Simulation summary

Ba3CuPtO6 [C2/c] by HSE06 hybrid DFT => computed band gap 3.22 eV
KCdClF2 [P4/mmm] by HSE06 hybrid DFT => computed band gap 4.63 eV
SrEu2(AsO4)2 [R-3m] by HSE06 hybrid DFT => computed band gap 2.43 eV
RaMg2H6 [P4/mmm] by HSE06 hybrid DFT => computed band gap 3.26 eV
Cs5CuP2 [P6_3/mmc] by r²SCAN+rVV10 => computed band gap 0.23 eV
Bi2Si3O9 [P63/m] by GW (G0W0 from r²SCAN) => computed band gap 6.15 eV
Ni7Pt5 [C2/m] by HSE06 hybrid DFT => computed band gap 0.00 eV
TlAg2MnCl6 [P1] by r²SCAN+U+rVV10 => computed band gap 0.00 eV
C12H12ClCuN4O4S4 [P-1] by HSE06 hybrid DFT => computed band gap 3.20 eV
Cs3LiCr2Cl9 [C2/m] by HSE06 hybrid DFT => computed band gap 0.54 eV
LiFe2F6 [P4_2/mnm] by HSE06 hybrid DFT => computed band gap 0.88 eV
Ag2TaF8 [C2/m] by HSE06 hybrid DFT => computed band gap 0.00 eV